DFT results

NbW5Mo2 in I4/mmm, Sc substituting for Nb, 1 in 4
functional: HSE06
substitution energy: 1.20 eV

Ca2NiAgC in P4/mmm, No. 123, neutral carbon antisite on the nickel site, 30-atom cell, μ_i = μ_i(pure element)
functional: r2SCAN
defect formation energy: 0.77 eV

ordered Sn0.4Ge0.6Te in R3m, No. 160
functional: r2SCAN+rVV10
lattice constant a: 4.283 Å
lattice constant c: 54.90 Å

CoI3 in R-3, sheet, 2 layers
functional: HSE12s+SOC
electron affinity: 4.17 eV